PBEsol run on Co2Fe2Si (R-3m, rhombohedral) (remark: without LO-TO splitting) finished: top optical phonon = 356 cm-1
HSE06 run on Al2NiCo (Fm-3m, cubic) (remark: without LO-TO splitting) finished: top optical phonon = 340 cm-1
PET-MAD-S 1.6+D3(BJ) (machine-learned potential) run on C5As4 (R3c, rhombohedral) (remark: without LO-TO splitting) finished: top optical phonon = 1458 cm-1
PET-OMat-S (machine-learned potential) run on Cd2GaZr5 (I4/mcm, tetragonal) (remark: without LO-TO splitting) finished: top optical phonon = 212 cm-1
PBEsol run on UCoGa5 (P4/mmm), +3% uniaxial strain along [001], other dimensions held (remark: without LO-TO splitting) finished: top optical phonon = 251 cm-1
r2SCAN run on CdMg3KP3 (Pmm2, orthorhombic) (remark: without LO-TO splitting) finished: top optical phonon = 364 cm-1
PBEsol run on TaYNiSrO6 (F-43m, cubic) (remark: without LO-TO splitting) finished: top optical phonon = 867 cm-1
r2SCAN run on ZrCaO3 (Amm2, orthorhombic) (remark: without LO-TO splitting) finished: top optical phonon = 617 cm-1